We ran GAM on Ba2PSbO6 (Fm-3m) and found that its isotropic aggregate VS is 3.003 km s⁻¹ and its elastic Debye temperature θD is 418.2 K.

We ran HSE06 hybrid DFT on Cs2I2S5O (Cm) and found that its volume per atom is 33.5 A^3/atom.

We ran HISS on At2Cl (C2) (cell parameters taken from At2Br) and found that its calculated band gap is 1.47 eV.

When wurtzite zinc(II) oxide (P63mc) is calculated with PET-OMAD-S (machine-learned potential), the E − EZB is -5.52 meV per atom.

We ran r2SCAN meta-GGA on La6MoO12 (R-3) (pressurized to 2 GPa) and found that its calculated minimum direct energy gap is 2.776 eV.

When Zr2NiIn (P4/mmm) is calculated with PBEsol+DMFT, the largest local d moment surviving at long times in the paramagnet is 0.111 μB, the largest instantaneous d-shell magnetic moment is 1.048 μB and the m*/m_band is 1.092.

We ran DFT (PBEsol) on Ge2Sn4SiC (Amm2) (-1.6% [100] uniaxial strain) (remark: without LO-TO splitting) and found that its highest phonon wavenumber at q = 0 (without LO–TO splitting) is 492 1/cm.

When ZrAuIn2 (P4/mmm) is calculated with SCAN, the electronic density of states near the Fermi level (within about 0.2 eV) is 0.390 states/eV per atom and the Fermi-surface average of vF is 6.324 10⁵ m/s.

We ran DFT (PBEsol) on Zr2Ru3Si (R-3m) and found that its electronic density of states near the Fermi level (within about 0.2 eV) is 1.003 states/eV per atom, its Voigt–Reuss–Hill shear modulus is 65.22 GPa, its Young's modulus E in the Hill approximation is 177.8 GPa, its C11 is 318.7 GPa, its C12 is 158.0 GPa and its C13 is 169.8 GPa.

When Ag2HgSnS2Se2 (Fmm2) (+1.2% biaxial strain in the (001) plane) is calculated with PET-OMAD-S (machine-learned potential), the energy difference ΔE with respect to the unstrained lattice is 0.925 meV per atom and the average in-plane normal stress (+ tensile, − compressive) is 0.454 GPa.

When GaAl4N2P3 (I-4m2) (under biaxial strain of -0.8% in the (001) plane) is calculated with r2SCAN meta-GGA, the strain along the (001) plane normal is 0.945 %.

We ran WC on Nb2W3C2N3 (P-6m2) and found that its electronic density of states near the Fermi level (within about 0.2 eV) is 0.260 states/eV per atom.

We ran PET-OMAD-S (machine-learned potential) on Sn2GeSi (I212121) and found that its incompressibility is 54 GPa.

We ran DFT-LDA on MgP2 (I4122) (remark: without LO-TO splitting) and found that its highest phonon wavenumber at q = 0 (without LO–TO splitting) is 429 1/cm.

We ran r2SCAN-L on Rb2NaTa3O9 (P-3m1) and found that its conduction-band effective mass is 0.43 m_e.

When Sc3ZrAs2 (P-4m2) is calculated with DFT (PBEsol), the volume per atom is 19.4 A^3/atom.